DFT-PBE predicts that Ag2S (space group Fm-3m, #225) (remark: doubtful: it includes the strain energy of another functional's geometry) has a ΔH_f of 0.0 eV/atom. Experiment gives Ag2S (β, acanthite, P21/c) a formation enthalpy of -7.6 kcal/mol. GW (G0W0@PBEsol) gives SiC7 (space group P-43m) a theoretical E_gap of 3.8 eV. DFT-PBE predicts that YGa2AlN4 (space group Cm, #8) has an effective mass of electrons of 0.20 mₑ. PET-OMAD-S (machine-learned potential) predicts that TaNb5N6 (space group Cm, #8) (remark: without LO-TO splitting) has a maximum zone-center phonon frequency (no LO-TO splitting) of 658 cm-1.